Calculated properties

Task: estimate the r2SCAN result for the (100) surface of Sc3Pt4Al7 in C2/m.
Answer: work function φ 3.83 eV

Q: What does r2SCAN give for the (210) surface of ZrRh2Cd in Fm-3m?
A: The work function φ is 3.90 eV.

Task: estimate the PBEsol result for the (001) surface of V2Cr2C3 in C2/m (no spin).
Answer: work function φ 4.05 eV

Task: estimate the r2SCAN+rVV10 result for the (100) surface of La3Nd2Sn4 in P21/c.
Answer: work function φ 4.25 eV

Task: estimate the r2SCAN result for the (101) surface of HfMoGe in Pnma.
Answer: work function φ 3.83 eV

Task: estimate the r2SCAN result for the (112) surface of CaPt2Ge2 in P4/nmm.
Answer: work function φ 4.12 eV

Q: What does r2SCAN give for the (10-1) surface of Zr2NiP in P21/m (no spin)?
A: The work function φ is 3.05 eV.

Task: estimate the r2SCAN result for the (0001) surface of LaRh3 in P63/mmc.
Answer: work function φ 2.56 eV

Q: What does r2SCAN give for the (111) surface of BaB6 in Pm-3m?
A: The work function φ is 3.83 eV.
When BaB6 (Pm-3m) is measured, the work function is 3.5 eV (thermionic emission).

Task: estimate the r2SCAN result for the (103) surface of Ba2MnZn2As2O2 in I4/mmm.
Answer: work function φ 2.00 eV

Task: estimate the r2SCAN result for the (10-11) surface of AlB2-type LuB2 in P6/mmm.
Answer: work function φ 3.56 eV

Q: What does r2SCAN give for the (211) surface of Nb5Ga3 in I4/mcm?
A: The work function φ is 3.69 eV.

Task: estimate the r2SCAN result for the (012) surface of HfMoN2 in Pnma.
Answer: work function φ 3.22 eV

Q: What does r2SCAN give for the (20-21) surface of Zr4GaC2 in P63/mmc?
A: The work function φ is 3.24 eV.

Task: estimate the r2SCAN result for the (010) surface of TbPdGa2 in Cmcm.
Answer: work function φ 3.43 eV

Q: What does r2SCAN give for the (20-21) surface of Lu2Se in P63/mmc?
A: The work function φ is 3.79 eV.

Q: What does r2SCAN give for the (221) surface of CsCl-type ZrRh?
A: The work function φ is 3.51 eV.

Task: estimate the r2SCAN result for the (13-3) surface of Ti5VC3 in C2/m.
Answer: work function φ 3.99 eV

Q: What does r2SCAN give for the (211) surface of Ta4Nb4Ru in I4/mmm?
A: The work function φ is 4.01 eV.

Task: estimate the r2SCAN result for the (110) surface of Ta2NbRu in Fm-3m.
Answer: work function φ 4.50 eV

Task: estimate the RPBE result for the (102) surface of Co3Pd5 in P4/mmm.
Answer: work function φ 4.53 eV

Q: What does r2SCAN give for the (011) surface of MoPt in Pmma?
A: The work function φ is 4.80 eV.

Task: estimate the r2SCAN result for the (110) surface of BaIn4 in I4/mmm.
Answer: work function φ 3.56 eV

Q: What does r2SCAN give for the (121) surface of LaRh5P2 in Immm?
A: The work function φ is 4.27 eV.

Task: estimate the r2SCAN result for the (0001) surface of YHf2B6 in P6/mmm.
Answer: work function φ 3.22 eV

Task: estimate the PBEsol result for the (0001) surface of Ti3C2As in P63/mmc.
Answer: work function φ 4.97 eV

Q: What does r2SCAN give for the (112) surface of Ti6In2N in P4/mmm?
A: The work function φ is 4.40 eV.

Q: What does r2SCAN+rVV10 give for the (105) surface of YIr2In7 in I4/mmm?
A: The work function φ is 4.09 eV.

Q: What does r2SCAN+rVV10 give for the (10-14) surface of Y2PtSe in R-3m?
A: The work function φ is 3.42 eV.

Task: estimate the r2SCAN result for the (113) surface of La3Co2Al3 in Cmcm.
Answer: work function φ 2.98 eV

Task: estimate the r2SCAN+rVV10 result for the (023) surface of Sc4GaS2 in Cmcm.
Answer: work function φ 3.42 eV

Q: What does r2SCAN give for the (30-31) surface of SrNi2Ir3 in P6/mmm (ISPIN = 1)?
A: The work function φ is 4.05 eV.